Q: What does r2SCAN+rVV10 give for B₂TeS₂ (P1)?
A: The mass density is 3.69 g cm⁻³, the energy relative to the most stable decomposition products is 21 meV atom⁻¹ and the cohesive energy per atom is 4.62 eV per atom.

Task: estimate the r2SCAN result for LuAu₂CrS₄ (C2/c).
Answer: E_f -1.1 eV per atom

Q: What does r2SCAN give for Ti₂MoN₄ (P6₃/mmc)?
A: The E_f is -1.2 eV per atom.

Task: estimate the r2SCAN result for ZnAlMoS₄ (Imm2).
Answer: mass density 4.10 g cm⁻³, energy relative to the most stable decomposition products 76 meV atom⁻¹ and cohesive energy per atom 4.20 eV per atom

Task: estimate the r2SCAN result for Ga₃MoO₆ (Ia3̄).
Answer: maximum on-site magnetic moment 1.67 μB, μ_0M_s 0.00 T and energetic preference for ferromagnetism over the lowest-lying alternative ordering -22 meV per magnetic atom

Q: What does r2SCAN give for the (221) surface of LuFe4P2 (P42/mnm)?
A: The surface energy γ is 1.7 J/m2.

Task: estimate the r2SCAN result for tantalum(II) oxide (TaO) (Pm3̄m) (plane: (0 0 1), along: 1 0 0).
Answer: theoretical shear strength of the (001) planes in the a direction 34.0 GPa and shear strain at maximum shear stress 30 %

Q: What does r2SCAN give for LiFe₂Pd₃Al₆ (C2/m)?
A: The mass density is 6.14 g cm⁻³, the energy relative to the most stable decomposition products is 26 meV atom⁻¹, the cohesive energy per atom is 4.31 eV per atom and the density of states at the Fermi energy is 0.34 per eV per atom.